Y2Sc2InN5 (I4mm), -2% biaxial strain in the (001) plane by DFT-PBEsol -> atomic volume 13 Å³/atom
hexagonal MoSSe (P-6m2) by PBE+D3(BJ) -> ΔEf -0.8 eV atom⁻¹
monoclinic InSc4YN6 (C2/m), +2.4% biaxial strain in the (001) plane by WC -> calculated lowest direct bandgap 1.379 eV
rhombohedral PbGeCSi (R3m) by DFT-PBEsol -> a 3.134 Å, c lattice constant 25.06 Å, calculated density 7.476 g/cc, mean nearest-neighbour (NN) spacing 2.199 Å, minimum first-shell distance around Si 1.864 Å, longest Si–X distance (X = first-shell neighbor) 1.864 Å